Computed values

According to r2SCAN+SOC, a neutral zirconium vacancy defect (Vac(Zr)) in Zr2C (P-3m1) (27-atom cell, C-rich) has a defect formation enthalpy ΔHf of 3.57 eV.

According to PBEsol, ordered SrMg0.8Zn0.2(101) (P4/mmm) (15.9 Å film) has a workfunction of 2.87 eV.

According to HSE06, MoTa7(11-20) (R-3m) (11.5 Å film) (remark: doubtful: it includes the strain energy of another functional's geometry) has a surface energy σ of 2.67 J/m2.

At the PBEsol+SOC level, an iron-on-vanadium substitution (Fe(V)) in zircon-type VScO4 (I4_1/amd) (25% Fe) shows a net magnetic moment of the simulation cell (spin only) of 2.999 μB, a maximum atom-resolved spin moment of 2.075 μB and a maximum absolute m_orb over all atomic sites of 0.017 μB.

According to LDA, InSeO3F (P2_1/m) has an orientationally averaged effective hole mass (harmonic average) of 1.500 mₑ.

According to HSE12s, Ag4Au5 (I4/mmm) has an electronic density of states near the Fermi level (within about 0.2 eV) of 0.226 states/eV per atom.

According to PET-OMat-S (machine-learned potential), Ga4AuAgLa2 (Amm2) has a mean atomic volume of 21.6 Å^3/atom.

At the r2SCAN+SOC level, PtMg2SrGe(100) (I4mm) (4.4 Å film) (remark: doubtful) shows an electronic density of states near the Fermi level (within about 0.2 eV) of 0.435 states/eV per atom.

According to r²SCAN, Nb8Mo6IrRu (Fmmm) has a mean atomic volume of 16.5 Å^3/atom.

According to r²SCAN, Cu3RhZr4 (R-3m) has an a-axis length of 4.608 Å and a c of 22.67 Å.

At the PBEsol level, a titanium-on-hafnium substitution (Ti(Hf)) (12-fold site) in Hf6GeAs2 (P31m) (1 in 18) shows a substitutional energy of -0.28 eV.

According to rev-vdW-DF2, Ta4ZrC3 (P6_3/mmc) has an electronic density of states near the Fermi level (within about 0.4 eV) of 0.507 states/eV per atom.

According to r2SCAN+D3(BJ)-ATM, AlBiO4 (Cmmm) has a formation energy from the elements of -1.87 eV per atom.

According to HSE06, the (100) surface of In3Ga2AsSb4 (Imm2) (4.4 Å film) has an ionisation energy of 5.14 eV.

According to HSE06, Tl3Ho (Pm-3m) has a calculated electronic band gap of 0.00 eV.

According to HSE06, Sn substituting for Al (next to 2 As and 2 P) in Ga2Al2PAs3 (Amm2) (1 in 8) (remark: doubtful) has a substitutional energy of 2.20 eV.